Calculated properties

| crystal | space group | method | electronic DOS in a window of about ±0.2 eV centered on the Fermi energy [states/eV per atom] | average Fermi velocity [10⁵ m/s] |
|---|---|---|---|---|
| VWCN | P3m1 | r2SCAN+SOC | 0.178 | 2.686 |